ordered Hf$_{0.5}$Ti$_{0.5}$C (R3m), Mn$_{\mathrm{Ti}}$ (site 1 of 4), x_Mn = 25% / GGA-PBEsol / electronic density of states near the Fermi level (within about 0.4 eV) 0.232 states/eV per atom / spin polarization near E$_F$ 2.94 % / net spin magnetisation per cell 2.455 μ_B / maximum local spin moment 2.259 μ_B
Br$_6$CsK$_4$Rb (C2/m) / HSE / computed band gap 5.50 eV
Au$_8$Ga$_2$Sb (C2/m), (110) slab, thickness t = 11.2 Å / r²SCAN (remark: doubtful) / electronic density of states near the Fermi level (within about 0.2 eV) 0.286 states/eV per atom
zinc-blende InSb (F-43m), Hg substituting for In, 1 in 16 / r²SCAN / a-axis length 6.545 Å / ⟨d⟩ from the doped site to its 4 NNs 2.801 Å / volume change per atom -0.583 %
ordered Zr$_{0.375}$Ti$_{0.625}$N (F222) / TM / electronic density of states near the Fermi level (within about 0.4 eV) 0.426 states/eV per atom
PtTi$_2$ (I4/mmm), (100) slab, thickness t = 6.3 Å / HSE / electronic density of states near the Fermi level (within about 0.2 eV) 0.579 states/eV per atom
Pd6CuAl2 (Fmmm), (001) surface, 6.1 Å film / HSE / work function φ 4.69 eV
LaTiPt2Zn (I-4m2) / GGA-PBEsol (remark: without LO-TO splitting) / highest phonon wavenumber at q = 0 (without LO–TO splitting) 228 cm^-1
YSc5AlN7 (Cm), neutral Sc vacancy (site 4 of 5), 42-atom cell / AK13 / computed maximum gap around the Fermi energy 1.272 eV / computed E$_{LUMO}$ − E$_{HOMO}$ 0.000 eV
As$_6$Cd$_3$Sb$_2$Sn$_4$Zn (P1) / PET-MAD-S 1.6+D3(BJ) (machine-learned potential) / arithmetic mean of the Voigt and Reuss shear moduli 23.33 GPa / polycrystalline Young's modulus (Hill) 61.05 GPa / largest normal-mode wavenumber at the simulation cell's Brillouin-zone center 226.6 cm^-1 / mixing energy relative to Cd$_2$Sn$_2$As$_3$Sb and Zn$_2$Sn$_2$As$_3$Sb in the C2 structure 6.146 meV/atom / ν$_H$ 0.308 / polycrystalline P-wave velocity 3.844 km/s
Ga$_2$Ru$_8$Ta$_5$Zr (P2/m) / PET-MAD-S 1.6 (machine-learned potential) / mean atomic volume 15.6 Å³ per atom
Ge$_4$LaSr (I-4m2), (100) slab, thickness t = 4.5 Å / PET-OMAD-S (machine-learned potential) / γ$_{surf}$ 0.67 J/m²